Calculated properties

We ran r2SCAN+rVV10 on Cs₃PrEr₂Te₆ (C2/m) and found that its volume is 39 Å³/atom.